First-principles data

compound; space group; system; experiment; functional; remark; result
Au2Ba5Rh(010) slab; Pbam, #55; 13.4-Å-thick slab; -; r²SCAN+SOC; doubtful: the cells may differ in a second way, such as a distortion that only some of them made, so their differences needn't come from the stated change; vacuum work function 2.3 eV
BaCrO4; I4_1/amd, #141; -; BaCrO4 (Pnma): band gap 2.63 eV; SCAN+rVV10; -; calculated min. direct gap 2.884 eV
Br4InK2Na; P2/m, #10; Pb replacing In (PbIn), 1 out of 4; -; HSE06; -; "calculated largest eigenvalue gap in the neighborhood of the Fermi level 2.159 eV; calculated E_LUMO − E_HOMO 1.413 eV; total spin magnetic moment of the cell 1 μB; largest atomic spin magnetic moment 0.427 μB"
Sc2Se; P6_3/mmc, #194; -; -; r2SCAN; -; DOS within ~0.2 eV of E_F 1.732 states/eV per atom
Ta3WMn2; P4/mmm; (101) surface, 11.7 Å film; -; r2SCAN; -; vacuum work function 4.0 eV
BiZr8; I4/mmm, #139; neutral vacant Zr site (VZr) (next to 1 Bi and 11 Zr), 27-atom supercell; -; r²SCAN+SOC; -; DOS within ~0.4 eV of E_F 1.128 states/eV per atom
AlAs6In5; P-1, #2; neutral vacant In site (VIn) (site 1 of 3), 36-atom supercell; -; HSE06; -; DOS within ~0.4 eV of E_F 0.301 states/eV per atom
N2OTi6(10-10) slab; P-31m, #162; 4.5-Å-thick slab; -; HISS; doubtful: it includes the strain energy of another functional's geometry; surface energy σ 2.9 J/m²
ordered Ga0.4Al0.6P0.2As0.8(11-20) slab; R3m, #160; 4.0-Å-thick slab; -; SCAN+rVV10; -; EA 3.7 eV
Ti2Al3; I4/mmm; (100) surface, 7.0 Å film; -; r2SCAN; -; DOS within ~0.2 eV of E_F 0.649 states/eV per atom
L11 PdAg; R-3m; In substituting for Pd, 1 in 16; -; HSE06; doubtful; substitutional energy -1.3 eV
2Ha-Se2Ta; -; Fe replacing Ta (FeTa), 1 out of 8; -; HSE06; doubtful: it includes the strain energy of another functional's geometry; substitutional energy 2.0 eV